Relaxed structures from a DFT study of the aqueous equilibrium [Ce(C2HO4)(H2O)8]³⁺ ⇌ [Ce(C2O4)(H2O)6]²⁺ + 2 H2O + H⁺; ligand, in any protonation state: oxalate

They can include metastable forms and fragments. Learned potentials proposed many of the starting structures.

A dissolved species (2 C, 1 Ce, 17 H and 12 O atoms, charge +3, singlet), relaxed in B3LYP-D4 in a continuum of water:
32
pbc="F F F"
Ce 0.33 0.213 -0.445
O -3.326 -1.109 3.421
C -2.25 -0.962 2.682
O -1.184 -1.506 2.89
C -2.493 -0.004 1.482
O -1.413 0.34 0.867
O -3.62 0.358 1.196
O -1.548 0.97 -1.93
O 2.748 0.757 -0.276
O 1.075 0.855 -2.753
O 0.976 1.394 1.696
O 0.342 2.668 -0.616
O 0.941 -1.482 1.199
O 1.593 -1.653 -1.496
O -1.079 -1.763 -0.941
H -3.152 -1.72 4.165
H -2.412 0.874 -1.494
H -1.631 0.507 -2.78
H 3.326 0.336 -0.934
H 2.963 1.705 -0.296
H 0.659 0.361 -3.479
H 2.033 0.791 -2.904
H 1.876 1.204 2.008
H 0.386 1.153 2.429
H 0.909 3.123 0.028
H 0.552 3.037 -1.49
H 0.216 -1.517 1.873
H 1.76 -1.287 1.684
H 2.298 -1.459 -2.136
H 1.951 -2.315 -0.881
H -2.03 -1.597 -1.049
H -0.797 -2.271 -1.719

A dissolved species (2 C, 1 Ce, 15 H and 11 O atoms, charge +3, singlet), relaxed in B3LYP-D4 in a continuum of water:
29
pbc="F F F"
Ce 0.607 0.198 0.211
O -4.412 -1.814 -0.305
C -3.237 -1.249 -0.439
O -2.896 -0.549 -1.375
C -2.292 -1.575 0.754
O -1.162 -0.949 0.707
O -2.633 -2.355 1.621
O 0.687 2.339 1.367
O 1.628 1.58 -1.533
O -1.252 1.631 -0.489
O -0.093 -0.772 -1.916
O 2.99 0.591 0.714
O 0.872 -0.386 2.58
O 1.673 -1.997 0.086
H -1.956 1.088 -0.9
H 1.041 1.841 -2.263
H 1.454 -2.522 -0.703
H 3.391 0.008 1.381
H 1.562 2.69 1.607
H -1.07 -0.746 -1.99
H 1.692 -0.13 3.036
H 3.601 0.594 -0.043
H 0.152 3.093 1.069
H -1.041 2.341 -1.119
H -4.991 -1.593 -1.063
H 0.265 -0.409 -2.743
H 2.062 2.395 -1.228
H 0.718 -1.321 2.8
H 2.641 -2.025 0.175

A dissolved species (2 C, 1 Ce, 13 H and 10 O atoms, charge +3, singlet), relaxed in B3LYP-D4 in a continuum of water:
26
pbc="F F F"
Ce 0.053 0.108 -0.336
O -0.635 -0.238 2.047
C 0.159 -0.838 2.767
O -0.021 -1.131 4.015
C 1.502 -1.301 2.153
O 1.568 -0.968 0.901
O 2.344 -1.888 2.798
O -0.625 1.68 -2.066
O -0.013 2.262 0.776
O -0.737 -2.184 -0.373
O 2.137 1.288 -0.817
O 0.863 -0.861 -2.397
O -2.358 0.271 -0.156
H -0.889 -0.814 4.344
H -0.911 1.29 -2.911
H -1.298 2.34 -1.824
H -0.862 2.518 1.176
H 0.301 3.034 0.274
H -1.501 -2.396 -0.937
H -0.081 -2.888 -0.514
H 2.954 0.765 -0.745
H 2.182 1.755 -1.669
H 0.298 -1.494 -2.871
H 1.262 -0.279 -3.067
H -2.869 0.335 -0.982
H -2.823 -0.366 0.413

A dissolved species (2 C, 1 Ce, 17 H and 12 O atoms, charge +3, singlet), relaxed in B3LYP-D4 in a continuum of water:
32
pbc="F F F"
Ce 0.276 0.218 -0.451
O -3.231 -1.104 3.544
C -2.181 -0.935 2.774
O -1.054 -1.304 3.042
C -2.538 -0.206 1.448
O -1.507 0.233 0.808
O -3.698 -0.087 1.098
O -1.565 1.123 -1.858
O 2.704 0.775 -0.212
O 1.045 0.888 -2.746
O 0.832 1.288 1.769
O 0.409 2.68 -0.525
O 0.876 -1.531 1.134
O 1.582 -1.607 -1.543
O -1.108 -1.703 -1.151
H -2.982 -1.573 4.366
H -2.449 0.846 -1.566
H -1.536 0.966 -2.816
H 3.331 0.206 -0.689
H 2.948 1.689 -0.433
H 0.781 0.278 -3.456
H 2.011 0.968 -2.813
H 1.769 1.186 2.006
H 0.33 0.868 2.488
H 1.029 3.106 0.089
H 0.559 3.084 -1.397
H 0.242 -1.484 1.894
H 1.769 -1.452 1.51
H 2.329 -1.377 -2.119
H 1.885 -2.333 -0.971
H -2.057 -1.536 -1.279
H -0.8 -2.171 -1.945

A dissolved species (2 C, 1 Ce, 15 H and 11 O atoms, charge +3, singlet), relaxed in B3LYP-D4 in a continuum of water:
29
pbc="F F F"
Ce 0.335 0.039 -0.158
O -1.578 -0.976 -0.879
C -2.709 -1.041 -0.271
O -3.737 -1.576 -0.647
C -2.661 -0.322 1.098
O -1.612 0.208 1.447
O -3.732 -0.305 1.828
O 1.921 1.831 -0.803
O 0.227 0.526 -2.556
O -1.008 2.062 -0.492
O 2.699 -0.6 0.206
O 0.934 1.157 1.939
O 0.947 -2.077 -1.275
O 0.246 -1.802 1.479
H 1.6 2.744 -0.706
H 3.145 -0.117 0.924
H 0.98 -2.439 1.445
H 1.541 1.913 1.863
H 1.68 -2.014 -1.912
H -0.174 -0.161 -3.114
H -0.731 2.662 -1.205
H -1.183 2.618 0.286
H 0.21 -2.493 -1.754
H 2.871 -1.541 0.376
H -4.466 -0.779 1.38
H 2.828 1.825 -0.456
H 1.074 0.761 -2.972
H 0.15 -1.547 2.412
H 0.206 1.443 2.517

A dissolved species (2 C, 1 Ce, 13 H and 10 O atoms, charge +3, singlet), relaxed in B3LYP-D4 in a continuum of water:
26
pbc="F F F"
Ce -0.037 0.256 -0.313
O 0.461 -0.979 1.82
C -0.507 -1.355 2.476
O -0.459 -1.995 3.6
C -1.925 -1.048 1.934
O -1.852 -0.395 0.816
O -2.931 -1.393 2.517
O -1.371 -0.867 -1.995
O 1.193 -1.79 -0.754
O -0.139 1.981 1.387
O 2.204 1.029 0.225
O -1.295 2.063 -1.3
O 1.118 0.756 -2.419
H 0.463 -2.157 3.89
H -0.919 -1.208 -2.786
H -1.97 -1.57 -1.689
H 1.978 -1.98 -0.212
H 1.43 -1.997 -1.674
H -1.024 2.204 1.723
H 0.315 2.824 1.215
H 2.489 0.923 1.15
H 2.929 0.689 -0.327
H -1.513 2.003 -2.247
H -0.986 2.971 -1.141
H 0.548 0.913 -3.192
H 1.799 0.124 -2.704

A dissolved species (2 C, 1 Ce, 15 H and 11 O atoms, charge +3, singlet), relaxed in B3LYP-D4 in a continuum of water:
29
pbc="F F F"
Ce 0.288 0.446 0.285
O -1.739 -2.2 -1.706
C -2.459 -2.666 -0.686
O -3.289 -3.536 -0.77
C -2.134 -1.976 0.672
O -1.242 -1.041 0.637
O -2.728 -2.347 1.665
O 1.687 2.255 1.223
O 1.652 1.429 -1.479
O -1.176 2.366 0.532
O -1.152 0.623 -1.683
O 2.178 -0.677 1.32
O -0.134 0.598 2.688
O 0.995 -1.472 -1.068
H -1.401 2.882 -0.261
H 1.69 0.994 -2.348
H 0.217 -1.9 -1.476
H 2.851 -1.08 0.746
H 2.646 2.091 1.221
H -0.792 1.039 -2.484
H 0.553 0.986 3.255
H 2.654 -0.227 2.038
H 1.562 3.134 0.825
H -1.004 3.005 1.245
H -1.979 -2.665 -2.533
H -1.478 -0.26 -1.944
H 2.559 1.706 -1.264
H -0.45 -0.205 3.136
H 1.626 -1.299 -1.786

A dissolved species (2 C, 1 Ce, 17 H and 12 O atoms, charge +3, singlet), relaxed in B3LYP-D4 in a continuum of water:
32
pbc="F F F"
Ce 0.343 0.212 -0.443
O -3.352 -1.121 3.386
C -2.267 -0.971 2.661
O -1.207 -1.526 2.872
C -2.49 0.009 1.473
O -1.402 0.344 0.869
O -3.61 0.392 1.188
O -1.529 0.968 -1.941
O 2.754 0.758 -0.276
O 1.091 0.844 -2.751
O 0.998 1.397 1.689
O 0.313 2.666 -0.61
O 0.945 -1.477 1.211
O 1.61 -1.658 -1.481
O -1.066 -1.761 -0.942
H -3.19 -1.743 4.123
H -2.386 0.941 -1.483
H -1.648 0.436 -2.746
H 3.335 0.36 -0.947
H 2.973 1.705 -0.257
H 0.654 0.374 -3.482
H 2.045 0.762 -2.916
H 1.875 1.158 2.03
H 0.374 1.207 2.409
H 0.9 3.125 0.014
H 0.488 3.041 -1.49
H 0.211 -1.52 1.875
H 1.755 -1.273 1.707
H 2.321 -1.465 -2.114
H 1.962 -2.319 -0.861
H -2.017 -1.598 -1.048
H -0.785 -2.268 -1.722

A dissolved species with 12 outer waters (2 C, 1 Ce, 39 H and 23 O atoms, charge +3, singlet), relaxed in B3LYP-D4 in a continuum of water:
65
pbc="F F F"
Ce -1.3 -0.153 0.944
O -3.53 -0.55 0.535
C -4.521 -0.313 1.31
O -5.713 -0.47 1.087
C -4.07 0.238 2.687
O -2.878 0.394 2.909
O -4.994 0.516 3.56
O 0.568 1.958 -2.009
O -1.164 0.054 -1.427
O -2.148 2.023 0.456
O 0.991 -0.684 0.527
O -0.124 1.418 2.339
O -1.434 -2.473 0.239
O -0.733 -1.544 2.908
H 0.255 2.706 -1.451
H 1.713 -0.213 1.049
H -0.556 -2.485 2.75
H 0.515 2.037 1.913
H -0.597 -2.953 0.462
H -1.041 -0.804 -1.922
H -2.741 2.001 -0.345
H -1.473 2.737 0.277
H -1.478 -2.535 -0.755
H 1.158 -1.662 0.615
H -5.881 0.324 3.185
H 1.453 1.755 -1.666
H -0.464 0.722 -1.709
H 0.069 -1.186 3.371
H 0.392 0.957 3.048
O 2.975 0.523 1.778
H 2.684 1.459 1.779
H 3.643 0.467 1.055
O 3.583 3.138 -0.633
H 3.924 2.213 -0.704
H 3.201 3.342 -1.5
O -1.072 -2.406 -2.406
H -1.649 -2.73 -3.14
H -0.196 -2.847 -2.485
O -0.301 3.831 -0.166
H -0.517 4.77 -0.266
H 0.456 3.774 0.465
O 1.507 -3.373 -2.177
H 1.959 -2.495 -2.219
H 2.011 -3.971 -2.75
O 1.107 -3.356 0.506
H 1.591 -3.963 1.085
H 1.361 -3.563 -0.427
O 2.375 -0.782 -1.938
H 1.752 -0.623 -1.195
H 2.026 -0.268 -2.682
O 4.402 0.511 -0.587
H 3.79 -0.002 -1.169
H 5.301 0.238 -0.824
O 1.842 3.14 1.388
H 2.487 3.187 0.624
H 2.149 3.785 2.044
O -3.509 1.619 -1.829
H -3.411 2.299 -2.513
H -2.791 0.977 -2
O 1.368 -0.202 3.925
H 2.168 -0.125 3.364
H 1.655 -0.101 4.846
O -2.777 -3.245 -4.367
H -2.749 -4.2 -4.54
H -2.619 -2.837 -5.233

A dissolved species with 12 outer waters (2 C, 1 Ce, 39 H and 23 O atoms, charge +3, singlet), relaxed in B3LYP-D4 in a continuum of water:
65
pbc="F F F"
Ce -0.432 -0.118 -0.019
O -2.462 -1.213 -0.303
C -3.482 -1.201 0.465
O -4.546 -1.782 0.277
C -3.235 -0.327 1.732
O -2.136 0.224 1.816
O -4.136 -0.186 2.64
O 0.971 1.646 -0.933
O -0.885 0.048 -2.4
O -1.9 1.764 -0.418
O 1.95 -0.754 0.12
O 0.38 1.223 1.914
O -0.008 -2.343 -1.023
O -0.304 -1.798 1.789
H 0.681 2.592 -0.848
H 2.651 -0.062 0.218
H 0.504 -2.361 1.752
H 1.266 1.654 1.988
H 0.825 -2.337 -1.562
H -1.35 -0.754 -2.735
H -1.793 2.256 -1.277
H -1.831 2.442 0.297
H -0.719 -2.561 -1.668
H 2.176 -1.531 0.685
H -5.035 -0.693 2.503
H 1.931 1.642 -0.702
H -0.059 0.128 -2.962
H -0.298 -1.379 2.681
H 0.221 0.762 2.774
O 0.223 4.239 -0.667
H -0.249 4.211 0.197
H 0.921 4.905 -0.582
O -1.558 3.336 -2.581
H -1.081 2.885 -3.294
H -0.869 3.834 -2.089
O 3.494 1.411 0.036
H 4.377 1.549 -0.338
H 3.435 1.928 0.874
O 4.088 -3.946 -3.097
H 4.445 -3.824 -3.991
H 4.872 -3.979 -2.526
O 2.142 -3.034 1.576
H 2.261 -3.848 1.062
H 2.68 -3.147 2.376
O 2.303 -1.982 -2.408
H 2.974 -2.671 -2.638
H 2.615 -1.538 -1.598
O -0.142 -0.319 4.103
H 0.545 -0.504 4.763
H -0.947 -0.127 4.609
O 2.722 2.598 2.327
H 3.155 2.399 3.173
H 2.564 3.556 2.339
O -6.35 -1.379 2.327
H -6.081 -1.837 1.505
H -6.492 -2.08 2.984
O 1.301 0.052 -3.919
H 1.78 -0.678 -3.455
H 1.858 0.837 -3.802
O -1.188 3.499 1.558
H -1.697 3.873 2.293
H -0.655 2.759 1.925
O -1.892 -2.443 -3.055
H -2.821 -2.664 -2.884
H -1.679 -2.853 -3.908

A dissolved species with 12 outer waters (2 C, 1 Ce, 37 H and 22 O atoms, charge +3, singlet), relaxed in B3LYP-D4 in a continuum of water:
62
pbc="F F F"
Ce 1.501 0.888 -0.442
O 1.41 0.899 1.96
C 2.431 1.118 2.625
O 2.532 0.903 3.883
C 3.66 1.65 1.85
O 3.427 1.658 0.583
O 4.681 1.993 2.423
O 0.058 0.592 -2.364
O -0.305 2.476 0.249
O 2.285 -1.264 0.363
O 2.017 2.841 -1.707
O 2.954 0.047 -2.18
O -0.428 -0.386 0.327
H 1.663 0.407 4.213
H -0.117 -0.376 -2.554
H -0.826 1.011 -2.182
H -0.65 2.218 1.128
H -1.068 2.313 -0.373
H 1.744 -1.655 1.1
H 2.283 -1.914 -0.384
H 1.561 3.695 -1.453
H 1.974 2.707 -2.682
H 2.802 -0.926 -2.317
H 2.767 0.504 -3.034
H -1.148 -0.473 -0.315
H -0.832 0.019 1.149
O -3.546 -0.864 2.101
H -4.387 -0.978 2.57
H -3.776 -0.631 1.168
O -3.764 -0.311 -0.591
H -3.338 -1.163 -0.865
H -4.65 -0.323 -0.985
O 0.795 -2.281 2.442
H 1.18 -3.102 2.785
H -0.115 -2.528 2.136
O -1.763 -2.915 1.617
H -2.067 -3.751 2.003
H -2.42 -2.236 1.909
O -1.445 0.837 2.458
H -0.896 0.52 3.203
H -2.289 0.33 2.514
O -0.348 -2.01 -2.752
H -1.078 -2.292 -2.139
H -0.63 -2.275 -3.641
O 0.753 4.911 -0.643
H 0.2 4.259 -0.163
H 0.132 5.43 -1.177
O 2.215 -2.53 -2.026
H 1.275 -2.499 -2.333
H 2.605 -3.346 -2.373
O -2.364 -2.63 -1.055
H -2.107 -2.834 -0.12
H -2.894 -3.385 -1.352
O 0.423 -0.386 4.369
H 0.26 -0.756 5.251
H 0.539 -1.157 3.749
O -2.211 1.743 -1.506
H -2.828 1.034 -1.186
H -2.743 2.361 -2.029
O 1.921 1.661 -4.148
H 1.957 1.847 -5.099
H 1.032 1.303 -3.957

A dissolved species with 12 outer waters (2 C, 1 Ce, 37 H and 22 O atoms, charge +3, singlet), relaxed in B3LYP-D4 in a continuum of water:
62
pbc="F F F"
Ce 0.721 0.077 0.29
O 0.429 0.282 2.693
C 1.381 0.035 3.444
O 1.403 0.299 4.698
C 2.633 -0.619 2.807
O 2.513 -0.695 1.528
O 3.575 -0.99 3.489
O -0.296 0.716 -1.774
O 0.715 2.404 0.858
O -0.238 -1.987 0.906
O 2.707 1.112 -0.682
O 1.499 -1.599 -1.244
O -1.687 0.615 0.904
H 0.532 0.809 4.967
H -0.452 -0.051 -2.4
H -1.07 1.339 -1.79
H 0.079 2.644 1.575
H 0.544 3.05 0.103
H -1.031 -1.956 1.501
H -0.309 -2.801 0.319
H 3.349 0.428 -0.991
H 2.473 1.649 -1.483
H 0.951 -1.663 -2.074
H 2.451 -1.508 -1.494
H -2.26 0.733 0.13
H -2.091 -0.121 1.444
O -2.111 -0.939 5.012
H -2.941 -0.936 5.511
H -1.729 -0.04 5.135
O 4.146 -1.035 -1.582
H 4.602 -1.005 -2.438
H 4.757 -1.484 -0.976
O -0.487 -4.158 -0.556
H 0.373 -4.433 -0.91
H -1.042 -3.97 -1.348
O -0.782 1.518 5.149
H -1 2.028 4.323
H -0.844 2.138 5.892
O -2.412 -1.47 2.397
H -2.336 -1.289 3.375
H -3.247 -1.943 2.263
O 1.71 2.439 -2.818
H 0.979 1.789 -2.833
H 2.096 2.443 -3.707
O -2.19 2.626 -1.767
H -2.646 2.799 -2.607
H -2.889 2.634 -1.093
O -1.297 2.704 2.737
H -1.887 3.471 2.683
H -1.693 2.017 2.157
O 0.528 -1.38 -5.857
H 0.495 -0.495 -6.253
H 1.448 -1.666 -5.978
O -2.057 -3.502 -2.75
H -2.964 -3.238 -2.524
H -2.156 -4.197 -3.421
O 0.173 4.053 -1.135
H 0.771 3.704 -1.83
H -0.707 3.698 -1.384
O -0.258 -1.472 -3.243
H -0.939 -2.178 -3.158
H 0.017 -1.435 -4.192

A dissolved species with 12 outer waters (2 C, 1 Ce, 41 H and 24 O atoms, charge +3, singlet), relaxed in B3LYP-D4 in a continuum of water:
68
pbc="F F F"
Ce -0.201 -0.509 1.313
O -2.173 -1.03 6.486
C -1.464 -1.036 5.381
O -0.374 -1.566 5.255
C -2.16 -0.283 4.21
O -1.496 -0.316 3.118
O -3.237 0.268 4.391
O -2.3 0.574 0.588
O 2.267 0.079 0.724
O 0.086 0.113 -1.033
O 1.273 -0.198 3.278
O -0.005 1.877 1.711
O -0.048 -2.672 2.581
O 0.861 -2.381 0.028
O -1.92 -2.111 0.568
H -1.704 -1.512 7.197
H -2.355 1.557 0.553
H -2.799 0.206 -0.179
H 2.473 -0.27 -0.157
H 2.402 1.058 0.652
H -0.596 -0.129 -1.721
H 0.273 1.085 -1.173
H 2.172 -0.602 3.212
H 0.859 -0.577 4.076
H 0.849 2.285 1.421
H -0.712 2.476 1.371
H -0.164 -2.492 3.533
H 0.836 -3.106 2.491
H 1.24 -2.153 -0.835
H 1.555 -2.878 0.531
H -2.524 -1.838 -0.173
H -1.511 -2.95 0.304
O -3.405 -0.953 -1.326
H -2.834 -0.835 -2.131
H -4.312 -1.118 -1.62
O 2.024 -0.578 -3.007
H 1.471 -0.37 -2.223
H 2.905 -0.788 -2.661
O 1.487 1.891 -4.12
H 2.18 2.292 -4.666
H 1.82 1.002 -3.848
O -1.212 1.798 -4.563
H -0.227 1.879 -4.565
H -1.502 1.916 -5.479
O -2.164 2.861 -2.204
H -2.527 2.046 -1.822
H -1.916 2.599 -3.122
O 2.423 -3.537 1.875
H 2.86 -4.401 1.915
H 3.064 -2.863 2.205
O 3.699 -1.271 2.639
H 3.54 -0.723 1.84
H 4.571 -1.025 2.982
O 0.588 2.68 -1.639
H -0.356 2.924 -1.766
H 0.953 2.541 -2.544
O 0.238 -2.327 -4.197
H 1 -1.846 -3.801
H 0.24 -3.2 -3.775
O 2.211 2.754 0.499
H 1.716 2.929 -0.339
H 2.813 3.496 0.657
O -1.507 -0.519 -3.103
H -1.469 0.264 -3.702
H -0.974 -1.229 -3.538
O -2.063 3.292 0.639
H -2.059 3.57 -0.295
H -2.677 3.881 1.103

A dissolved species with 12 outer waters (2 C, 1 Ce, 41 H and 24 O atoms, charge +3, singlet), relaxed in B3LYP-D4 in a continuum of water:
68
pbc="F F F"
Ce -0.247 -0.333 0.119
O -2.844 -1.108 4.913
C -2.011 -0.856 3.952
O -0.788 -0.866 4.049
C -2.704 -0.538 2.595
O -1.91 -0.212 1.65
O -3.929 -0.621 2.513
O -2.311 0.524 -1.132
O 2.181 0.052 0.044
O 0.272 0.118 -2.168
O 0.563 0.75 2.197
O -0.128 2.073 -0.066
O 0.438 -2.117 1.716
O 0.945 -2.321 -1.048
O -1.779 -2.224 -0.282
H -2.366 -1.331 5.797
H -3.112 0.073 -0.763
H -2.279 0.212 -2.066
H 2.644 -0.286 -0.767
H 2.436 1.005 0.169
H -0.403 -0.101 -2.857
H 1.064 0.517 -2.615
H 1.517 0.808 2.471
H 0.11 0.294 2.936
H 0.737 2.412 0.267
H -0.213 2.436 -0.987
H 0.037 -1.918 2.584
H 1.418 -2.096 1.87
H 1.768 -2.039 -1.511
H 1.207 -3.024 -0.432
H -2.729 -1.964 -0.229
H -1.662 -2.642 -1.169
O 2.503 2.693 0.314
H 2.596 3.151 -0.557
H 3.021 3.192 0.962
O -1.85 -0.629 -3.597
H -2.055 -0.455 -4.527
H -1.703 -1.599 -3.503
O 2.321 3.615 -2.237
H 1.349 3.731 -2.327
H 2.725 4.411 -2.615
O 2.415 1.146 -3.422
H 2.504 2.065 -3.066
H 2.289 1.241 -4.379
O 3.104 -1.699 1.958
H 2.983 -1.114 1.176
H 3.786 -2.344 1.716
O -4.266 -1.063 -0.154
H -4.388 -0.87 0.805
H -5.137 -1.272 -0.524
O -1.109 -3.125 -2.768
H -1.178 -4.036 -3.091
H -0.203 -3.023 -2.407
O -0.422 3.24 -2.511
H -1.381 3.395 -2.317
H -0.411 2.537 -3.18
O -1.743 -1.654 7.173
H -1.884 -2.582 7.424
H -0.777 -1.549 7.143
O 3.066 0.788 3.227
H 3.322 -0.115 2.941
H 3.701 1.377 2.792
O -2.97 3.229 -1.587
H -3.726 3.255 -2.193
H -2.842 2.277 -1.374
O 3.197 -1.125 -2.138
H 3.114 -0.363 -2.757
H 4.125 -1.401 -2.147
